Calculations on a free-standing [100] NW (diameter 0.87 nm) of Ru₂Si (space group No. 62) (24 atoms per repeat, as Ru16Si8, 300 K, current along the wire, by projection on atomic spheres) with r2SCAN (remark: partly reconstructed from the ideal cut) yield a share of the ballistic conductance (on the undercoordinated atoms) of 70.0 %. With PBEsol, we obtain for a free-standing (0001) slab, 1.19 nm thick, of Co (space group No. 194) (6 atomic layers, with 9.6 O atoms/nm² adsorbed in an ordered layer on the top face, 300 K, current along [11-20], by projection on atomic spheres) a share of the ballistic conductance (layer 6 from the top) of 18.8 %. With r2SCAN, we obtain for a free-standing (110) slab, 3.11 nm thick, of Al₂Cu (space group No. 140) (29 atomic layers, both faces Al-terminated and cut 1.35 Å above the next Al layer, with 4.9 H atoms/nm² adsorbed in an ordered layer on the top face, 300 K, current along [001], by projection on atomic spheres) a share of the ballistic conductance (layer 6 from the top, Al) of 1.5 %, a share of the ballistic conductance (layer 7 from the top, Cu) of 7.4 %, a share of the ballistic conductance (layer 8 from the top, Al) of 1.5 %, a share of the ballistic conductance (layer 9 from the top, Al) of 3.1 %, a share of the ballistic conductance (layer 10 from the top, Al) of 1.6 % and a share of the ballistic conductance (layer 11 from the top, Cu) of 7.9 %. With r2SCAN, we obtain for a free-standing (11-20) slab, 0.68 nm thick, of Ru (space group No. 194) (5 atomic layers, with 5 H atoms/nm² adsorbed in an ordered layer on the top face, 300 K, current along [0001], by projection on atomic spheres) (remark: magnetic here, unlike the bulk, perhaps spuriously; functionals differ widely on its moments) a share of the ballistic conductance (on the adsorbed H) of 0.2 %, a share of the ballistic conductance (layer 1 from the top) of 18.1 %, a share of the ballistic conductance (layer 2 from the top) of 17.0 %, a share of the ballistic conductance (layer 3 from the top) of 19.9 %, a share of the ballistic conductance (layer 4 from the top) of 19.5 % and a share of the ballistic conductance (layer 5 from the top) of 25.4 %. Calculations on a free-standing 1.28 nm thick (100) film of NiSi (space group Pnma) (20 atomic layers, both faces Si-terminated and cut 0.87 Å above the next Ni layer, with 5.4 N atoms/nm² adsorbed in an ordered layer on the top face, 300 K, current along [010], by projection on atomic spheres) with r2SCAN (remark: partly reconstructed from the ideal cut; magnetic here, unlike the bulk, perhaps spuriously; functionals differ widely on its moments) yield a share of the ballistic conductance (layer 18 from the top, Ni) of 9.0 %, a share of the ballistic conductance (layer 19 from the top, Ni) of 10.4 % and a share of the ballistic conductance (layer 20 from the top, Si) of 2.9 %. With r2SCAN, we obtain for a free-standing (110) slab, 1.86 nm thick, of CoSi (space group No. 198) (36 atomic layers, both faces Si-terminated and cut 0.58 Å above the next Co/Si layer, 300 K, current along [001], by projection on atomic spheres) (remark: magnetic here, unlike the bulk, perhaps spuriously; functionals differ widely on its moments) a share of the ballistic conductance (layer 7 from the top, Si) of 0.3 %, a share of the ballistic conductance (layer 8 from the top, Co/Si) of 5.2 %, a share of the ballistic conductance (layer 9 from the top, Co) of 6.0 %, a share of the ballistic conductance (layer 10 from the top, Co) of 5.9 %, a share of the ballistic conductance (layer 11 from the top, Co/Si) of 5.8 % and a share of the ballistic conductance (layer 12 from the top, Si) of 0.2 %. With r2SCAN, we obtain for a free-standing (010) slab, 0.62 nm thick, of TiSi₂ (space group No. 70) (with a the shortest axis and c the longest, 9 atomic layers, both faces Si-terminated and cut 0.72 Å above the next Ti layer, with 4.9 F atoms/nm² adsorbed in an ordered layer on the top face, 300 K, current along [100], by projection on atomic spheres) a share of the ballistic conductance (layer 6 from the top, Si) of 2.8 %, a share of the ballistic conductance (layer 7 from the top, Si) of 2.1 %, a share of the ballistic conductance (layer 8 from the top, Ti) of 30.5 % and a share of the ballistic conductance (layer 9 from the top, Si) of 5.7 %. Calculations on a free-standing [110] NW (diameter 0.99 nm) of Al₃Os₂ (space group No. 139) (25 atoms per repeat, as Al15Os10, 300 K, current along the wire, by projection on atomic spheres) with r2SCAN (remark: partly reconstructed from the ideal cut; magnetic here, unlike the bulk, perhaps spuriously; functionals differ widely on its moments; another spin state competes) yield a share of the ballistic conductance (on the undercoordinated atoms) of 91.0 %. With r2SCAN, we obtain for a free-standing (110) slab, 0.47 nm thick, of HfSi₂ (space group No. 63) (8 atomic layers, both faces Si-terminated and cut 0.38 Å above the next Si layer, 300 K, current along [001], by projection on atomic spheres) a share of the ballistic conductance (layer 1 from the top, Si) of 8.2 %, a share of the ballistic conductance (layer 2 from the top, Si) of 7.7 %, a share of the ballistic conductance (layer 3 from the top, Si) of 9.5 % and a share of the ballistic conductance (layer 4 from the top, Hf) of 24.6 %. Calculations on a free-standing (111) slab, 3.11 nm thick, of Ir (space group No. 225) (14 atomic layers, with 7.8 N atoms/nm² adsorbed in an ordered layer on the top face, 300 K, current along [10-1], by projection on atomic spheres) with r2SCAN (remark: the adsorbed layer is unstable against desorbing as molecules) yield a share of the ballistic conductance (layer 6 from the top) of 7.0 %, a share of the ballistic conductance (layer 7 from the top) of 6.9 %, a share of the ballistic conductance (layer 8 from the top) of 7.2 %, a share of the ballistic conductance (layer 9 from the top) of 7.1 %, a share of the ballistic conductance (layer 10 from the top) of 6.9 % and a share of the ballistic conductance (layer 11 from the top) of 7.0 %. With PBEsol, we obtain for a free-standing (100) slab, 1.73 nm thick, of Ni (space group No. 225) (10 atomic layers, 300 K, current along [011], by projection on atomic spheres) (remark: a lower magnetic state may have been missed) a share of the ballistic conductance (layer 1 from the top) of 9.8 %, a share of the ballistic conductance (layer 2 from the top) of 9.7 %, a share of the ballistic conductance (layer 3 from the top) of 9.9 %, a share of the ballistic conductance (layer 4 from the top) of 10.4 % and a share of the ballistic conductance (layer 5 from the top) of 10.2 %. Calculations on a free-standing 5.08 nm thick (100) film of TiN (space group Fm-3m) (24 atomic layers, 300 K, current along [011], by projection on atomic spheres) with r2SCAN yield a share of the ballistic conductance (layer 7 from the top, Ti/N) of 4.2 %, a share of the ballistic conductance (layer 8 from the top, Ti/N) of 4.2 %, a share of the ballistic conductance (layer 9 from the top, Ti/N) of 4.2 %, a share of the ballistic conductance (layer 10 from the top, Ti/N) of 4.3 %, a share of the ballistic conductance (layer 11 from the top, Ti/N) of 4.1 % and a share of the ballistic conductance (layer 12 from the top, Ti/N) of 4.2 %. Calculations on a free-standing (101) slab, 0.38 nm thick, of W₂N (space group No. 141) (6 atomic layers, both faces W-terminated and cut 0.94 Å above the next N/W layer, 300 K, current along [010], by projection on atomic spheres) with r2SCAN yield a share of the ballistic conductance (layer 1 from the top, W) of 24.9 %, a share of the ballistic conductance (layer 2 from the top, W) of 20.4 % and a share of the ballistic conductance (layer 3 from the top, N) of 4.6 %. Calculations on a free-standing (112) slab, 0.66 nm thick, of NbP (space group No. 109) (6 atomic layers, unlike faces with the top one Nb-terminated, with 3.4 Cl atoms/nm² adsorbed in an ordered layer on the top face, 300 K, current along [1-10], by projection on atomic spheres) with r2SCAN (remark: magnetic here, unlike the bulk, perhaps spuriously; functionals differ widely on its moments) yield a share of the ballistic conductance (on the adsorbed Cl) of 1.0 %, a share of the ballistic conductance (layer 1 from the top, Nb) of 42.1 %, a share of the ballistic conductance (layer 2 from the top, P) of 2.8 %, a share of the ballistic conductance (layer 3 from the top, Nb) of 16.2 %, a share of the ballistic conductance (layer 4 from the top, P) of 0.9 % and a share of the ballistic conductance (layer 5 from the top, Nb) of 34.0 %. With r2SCAN, we obtain for a free-standing (111) slab, 1.12 nm thick, of AlRu (space group No. 221) (13 atomic layers, both faces Al-terminated, with 6.5 F atoms/nm² adsorbed in an ordered layer on the top face, 300 K, current along [10-1], by projection on atomic spheres) a share of the ballistic conductance (layer 12 from the top, Ru) of 16.8 % and a share of the ballistic conductance (layer 13 from the top, Al) of 1.9 %. With r2SCAN, we obtain for a free-standing (10-10) slab, 1.27 nm thick, of Ti (space group No. 194) (10 atomic layers, both faces Ti-terminated and cut 0.85 Å above the next layer, 300 K, current along [1-210], by projection on atomic spheres) (remark: magnetic here, unlike the bulk, perhaps spuriously; functionals differ widely on its moments) a share of the ballistic conductance (layer 1 from the top) of 14.0 %, a share of the ballistic conductance (layer 2 from the top) of 10.9 %, a share of the ballistic conductance (layer 3 from the top) of 8.1 %, a share of the ballistic conductance (layer 4 from the top) of 8.6 % and a share of the ballistic conductance (layer 5 from the top) of 8.4 %. Calculations on a free-standing 0.48 nm thick (110) film of ZrSi2 (space group Cmcm) (8 atomic layers, both faces Si-terminated and cut 0.37 Å above the next Si layer, 300 K, current along [001], by projection on atomic spheres) with r2SCAN (remark: partly reconstructed from the ideal cut) yield a share of the ballistic conductance (layer 1 from the top, Si) of 8.7 %, a share of the ballistic conductance (layer 2 from the top, Si) of 7.8 %, a share of the ballistic conductance (layer 3 from the top, Si) of 7.2 % and a share of the ballistic conductance (layer 4 from the top, Zr) of 26.3 %. Calculations on a free-standing [111] NW (diameter 0.61 nm) of TaC (space group No. 225) (20 atoms per repeat, as Ta10C10, 300 K, current along the wire, by projection on atomic spheres) with r2SCAN (remark: magnetic here, unlike the bulk, perhaps spuriously) yield a share of the ballistic conductance (on the undercoordinated atoms) of 92.0 %.